DFT results

crystal	symmetry	theory	result
MgPd₉Zn₂	P4/mmm, #123	r2SCAN	Pd 4d partial density of states at the Fermi level per eV per Pd atom 1.07; Zn 3d partial density of states at the Fermi level per eV per Zn atom 0.012
NbRu2Ir	P4/mmm	r2SCAN	Nb 4d partial density of states at the Fermi level per eV per Nb atom 0.48; Ru 4d partial density of states at the Fermi level per eV per Ru atom 1.10; Ir 5d partial density of states at the Fermi level per eV per Ir atom 0.60
Y2Ni3Al9	C2/c	r2SCAN	Y 4d partial density of states at the Fermi level per eV per Y atom 1.04; Ni 3d partial density of states at the Fermi level per eV per Ni atom 0.50; Al 3p partial density of states at the Fermi level per eV per Al atom 0.20
MnNbPd₁₄	P4/mmm, #123	r2SCAN	Nb 4d partial density of states at the Fermi level per eV per Nb atom 0.73; Mn 3d partial density of states at the Fermi level per eV per Mn atom 0.18; Pd 4d partial density of states at the Fermi level per eV per Pd atom 0.78
Ta3VO8	Cm	r2SCAN+U	Ta 5d partial density of states at the Fermi level per eV per Ta atom 0.30; V 3d partial density of states at the Fermi level per eV per V atom 0.038; O 2p partial density of states at the Fermi level per eV per O atom 0.023
Gd4PdCd	F-43m	r2SCAN	Gd 5d partial density of states at the Fermi level per eV per Gd atom 0.82; Gd 4f partial density of states at the Fermi level per eV per Gd atom 0.042; Pd 4d partial density of states at the Fermi level per eV per Pd atom 0.13; Cd 4d partial density of states at the Fermi level per eV per Cd atom 0.014
Al₅GaZn₄	C2/m, #12	r2SCAN	Zn 3d partial density of states at the Fermi level per eV per Zn atom 0.016; Ga 4s partial density of states at the Fermi level per eV per Ga atom 0.10; Ga 4p partial density of states at the Fermi level per eV per Ga atom 0.31; Al 3p partial density of states at the Fermi level per eV per Al atom 0.32
AlPu₂Rh₃	R3̄m, #166	r2SCAN	Pu 6d partial density of states at the Fermi level per eV per Pu atom 0.27; Pu 5f partial density of states at the Fermi level per eV per Pu atom 1.06; Rh 4d partial density of states at the Fermi level per eV per Rh atom 0.23; Al 3p partial density of states at the Fermi level per eV per Al atom 0.24